Computed values

compound & symmetry & system & functional & remark & surface energy [J/m2] & lab value \\
\hline
ruthenium nickel silicide Ru$_{2}$NiSi$_{6}$ & Immm & (1 0 0) facet, 7.7-Å-thick slab & SevenNet-l3i5 (machine-learned potential) & - & 1.39 & - \\
ScAlO3 & C2/m & (001) surface, 11.5 Å film & rigid-ion Morse (force field) & - & 2.26 & - \\
FeBiI & Pmn21 & (100) surface, 7.5 Å film & PBEsol & - & 0.53 & - \\
(0 1 0)-oriented orthorhombic cesium lead tribromide surface & - & 4.5-Å-thick slab & PET-MAD-S 1.6 (machine-learned potential) & - & 0.14 & - \\
gallium aluminum antimonide GaAl$_{2}$Sb$_{3}$ & Imm2 & (0 1 0) facet, 13.2-Å-thick slab & MACE-MPA-0 (machine-learned potential) & - & 0.53 & - \\
(0 0 1)-oriented Co$_{2}$GeSi surface & P2$_{1}$ & 9.0-Å-thick slab & LAK & doubtful: it includes the strain energy of another functional's geometry & 1.74 & - \\
(0 1 0)-oriented Ge$_{2}$N$_{2}$O surface & Cmc2$_{1}$ & 8.7-Å-thick slab & MACE-MPA-0 (machine-learned potential) & - & 1.44 & - \\
(1 0 0)-oriented rutile vanadium(IV) oxide surface & P4$_{2}$/mnm & 11.3-Å-thick slab & CHGNet 0.3.0 (machine-learned potential) & - & 0.48 & - \\
barium calcium gallium phosphide BaCaGa$_{4}$P$_{4}$ & P$\bar{3}$m1 & (11$\bar{2}$0) facet, 3.9-Å-thick slab & PET-MAD-S 1.6 (machine-learned potential) & - & 0.61 & - \\
CdMnSSe & R3m & (11-20) surface, 7.6 Å film & PBE & not the ground state; doubtful: it includes the strain energy of another functional's geometry & 0.43 & - \\
ZrVP & Pnma & (001) surface, 11.7 Å film & PBEsol & - & 2.53 & - \\
(0 1 0)-oriented Ga$_{2}$In$_{2}$As$_{3}$Sb surface & Cm & 8.5-Å-thick slab & PBEsol & - & 0.51 & - \\
Cd3Hg2SeTe4 & I-4m2 & (100) surface, 9.3 Å film & WC & doubtful: it includes the strain energy of another functional's geometry & 0.29 & - \\
(0 0 1)-oriented NaO$_{3}$Br surface & P2$_{1}$3 & 13.3-Å-thick slab & PBE & doubtful: it includes the strain energy of another functional's geometry & 0.23 & - \\
L10 PtFe & P4/mmm & (110) surface, 3.8 Å film & MEAM (force field) & - & 2.73 & - \\
(0 1 0)-oriented GeZrO$_{4}$ surface & P2$_{1}$/m & 7.4-Å-thick slab & MACE-MPA-0 (machine-learned potential) & - & 0.48 & - \\
(0 1 0)-oriented orthorhombic tungsten diphosphide surface & - & 16.7-Å-thick slab & PET-OMat-S (machine-learned potential) & - & 1.24 & - \\
LiBeAs & P4/nmm & (001) surface, 6.1 Å film & vdW-DF-C09 & - & 0.55 & - \\
dihafnium silicide (Hf$_{2}$Si) & I4/mcm & (1 0 0) facet, 9.7-Å-thick slab & MACE-MPA-0 (machine-learned potential) & - & 2.46 & - \\
HfNiGeSi & Pmn21 & (100) surface, 7.8 Å film & MACE-MPA-0 (machine-learned potential) & - & 1.39 & - \\
lanthanum aluminum germanide LaAl$_{2}$Ge$_{2}$ & P$\bar{3}$m1 & (11$\bar{2}$0) facet, 6.5-Å-thick slab & vdW-DF-C09 & - & 1.14 & - \\
MnCo2 & P-3m1 & (0001) surface, 11.8 Å film & WC & doubtful: it includes the strain energy of another functional's geometry & 2.55 & - \\
HfTaSi & Ima2 & (010) surface, 12.6 Å film & r2SCAN & doubtful: it includes the strain energy of another functional's geometry & 3.20 & - \\
palladium (Pd) & - & (0 0 1) facet, 5.8-Å-thick slab & EAM (force field) & - & 1.36 & Pd (fcc, Fm-3m): mean surface energy 2.1 J/m² \\